First-principles data

When orthorhombic MnAgNa$_{2}$Cl$_{5}$ in Cmc2$_{1}$ is calculated with r²SCAN+U, the principal component of the electric field gradient at the silver site is -7.75 ×10²¹ V/m², the asymmetry parameter η of the Ag EFG tensor is 0.15, the principal component of the electric field gradient at the manganese site is -3.66 ×10²¹ V/m², the asymmetry parameter η of the Mn EFG tensor is 0.36, the magnitude of the Mn quadrupole coupling constant is 29.2 MHz and the frequency of the uppermost Mn NQR line is 8.55 MHz.

When tetragonal NbPaK$_{2}$O$_{6}$ in P4mm is calculated with r²SCAN, the principal component of the electric field gradient at the potassium site is -0.67 ×10²¹ V/m², the asymmetry parameter η of the K EFG tensor is 0.52, the magnitude of the K quadrupole coupling constant is 0.975 MHz, the frequency of the uppermost K NQR line is 0.509 MHz, the principal component of the electric field gradient at the protactinium site is 0.65 ×10²¹ V/m² and the asymmetry parameter η of the Pa EFG tensor is 0.00.

When orthorhombic RuAsP in Pmn2$_{1}$ is calculated with r²SCAN, the principal component of the electric field gradient at the ruthenium site is 15.5 ×10²¹ V/m², the asymmetry parameter η of the Ru EFG tensor is 0.85, the magnitude of the Ru quadrupole coupling constant is 173 MHz, the frequency of the uppermost Ru NQR line is 46.8 MHz, the principal component of the electric field gradient at the arsenic site is -18.6 ×10²¹ V/m² and the asymmetry parameter η of the As EFG tensor is 0.84.

When orthorhombic Cs$_{2}$TeS$_{2}$ in Cmc2$_{1}$ is calculated with r²SCAN+rVV10, the principal component of the electric field gradient at the tellurium site is -95.5 ×10²¹ V/m², the asymmetry parameter η of the Te EFG tensor is 0.30, the principal component of the electric field gradient at the sulfur site is 21.6 ×10²¹ V/m², the asymmetry parameter η of the S EFG tensor is 0.05, the magnitude of the S quadrupole coupling constant is 36.3 MHz and the frequency of the uppermost S NQR line is 18.1 MHz.

We ran r²SCAN on orthorhombic Al$_{5}$Ag$_{2}$Ca in Immm and found that its principal component of the electric field gradient at the calcium site is 2.12 ×10²¹ V/m², its asymmetry parameter η of the Ca EFG tensor is 0.17, its magnitude of the Ca quadrupole coupling constant is 2.09 MHz, its frequency of the uppermost Ca NQR line is 0.447 MHz, its principal component of the electric field gradient at the silver site is 1.96 ×10²¹ V/m² and its asymmetry parameter η of the Ag EFG tensor is 0.76.

We ran r²SCAN+rVV10 on tetragonal Sn$_{2}$PuSb in P4/mmm and found that its principal component of the electric field gradient at the tin site is 18.6 ×10²¹ V/m², its asymmetry parameter η of the Sn EFG tensor is 0.22, its principal component of the electric field gradient at the antimony site is 29.0 ×10²¹ V/m², its asymmetry parameter η of the Sb EFG tensor is 0.01, its magnitude of the Sb quadrupole coupling constant is 381 MHz and its frequency of the uppermost Sb NQR line is 114 MHz.

When tetragonal In$_{2}$PtNiMg$_{2}$Li$_{2}$ in P-4m2 is calculated with r²SCAN, the principal component of the electric field gradient at the magnesium site is 0.37 ×10²¹ V/m², the asymmetry parameter η of the Mg EFG tensor is 0.95, the magnitude of the Mg quadrupole coupling constant is 1.79 MHz, the frequency of the uppermost Mg NQR line is 0.478 MHz, the principal component of the electric field gradient at the indium site is 1.24 ×10²¹ V/m² and the asymmetry parameter η of the In EFG tensor is 0.95.

When triclinic Li$_{3}$MnVP$_{4}$O$_{14}$ in P1 is calculated with r²SCAN+U, the principal component of the electric field gradient at the manganese site is 0.46 ×10²¹ V/m², the asymmetry parameter η of the Mn EFG tensor is 0.18, the magnitude of the Mn quadrupole coupling constant is 3.68 MHz, the frequency of the uppermost Mn NQR line is 1.10 MHz, the principal component of the electric field gradient at the vanadium site is -8.02 ×10²¹ V/m² and the asymmetry parameter η of the V EFG tensor is 0.45.

We ran r²SCAN+rVV10 on monoclinic PrCsSiTe$_{4}$ in P2$_{1}$/m and found that its principal component of the electric field gradient at the cesium site is 4.42 ×10²¹ V/m², its asymmetry parameter η of the Cs EFG tensor is 0.55, its magnitude of the Cs quadrupole coupling constant is 0.366 MHz, its frequency of the uppermost Cs NQR line is 0.076 MHz, its principal component of the electric field gradient at the silicon site is -0.54 ×10²¹ V/m² and its asymmetry parameter η of the Si EFG tensor is 0.30.

When tetragonal AgPd$_{7}$P$_{2}$ in I4/mmm is calculated with r²SCAN, the principal component of the electric field gradient at the silver site is 0.31 ×10²¹ V/m², the asymmetry parameter η of the Ag EFG tensor is 0.00 and the principal component of the electric field gradient at the phosphorus site is 0.04 ×10²¹ V/m².

When tetragonal SnCdCs$_{2}$Se$_{4}$ in I-42m is calculated with r²SCAN+rVV10, the principal component of the electric field gradient at the tin site is -3.96 ×10²¹ V/m², the asymmetry parameter η of the Sn EFG tensor is 0.00, the principal component of the electric field gradient at the selenium site is 29.5 ×10²¹ V/m² and the asymmetry parameter η of the Se EFG tensor is 0.66.

We ran r²SCAN+rVV10 on monoclinic ZrAg$_{3}$Br$_{2}$Cl$_{6}$ in C2/m and found that its principal component of the electric field gradient at the zirconium site is -2.39 ×10²¹ V/m², its asymmetry parameter η of the Zr EFG tensor is 0.94, its magnitude of the Zr quadrupole coupling constant is 10.2 MHz, its frequency of the uppermost Zr NQR line is 2.72 MHz, its principal component of the electric field gradient at the bromine site is -29.3 ×10²¹ V/m² and its asymmetry parameter η of the Br EFG tensor is 0.87.